Simulation summary

Calculations on a surface N atom (bonded to H and Si, and to Si of the adsorbate; 0.1 Å below the adsorbate-free surface's top heavy atom) beside the adsorbed product of the step N-H* + N-SiHCl2* → (N)2SiHCl* + HCl (earlier: SiHCl3 binds at N-H and loses Cl as HCl) on NH2- and NH-covered beta-phase Si3N4(0001) (6.0 and 6.0 per nm², respectively) (coverage 0.67 per nm²) with HSE06 ΔSCF on r2SCAN+rVV10 geometries (remark: its lab check passed, but had no case like this; the product may have lower forms) yield a core-level N 1s binding energy (from the vacuum level of the adsorbate-free surface, calibrated to one measured line) of 401.30 eV and a core-level N 1s binding-energy shift (relative to the substrate's own line) of 0.86 eV.